ZnCrF6 (space group R-3), +2.4% uniaxial strain along [0001], other dimensions held by DFT-HSE06 (remark: without LO-TO splitting) → highest Γ-point phonon frequency 664 cm^-1
Nb2O2IBr3 (space group P1), uniaxial [010] strain of +1% by HSE06+D3(BJ) (remark: without LO-TO splitting) → highest Γ-point phonon frequency 532 cm^-1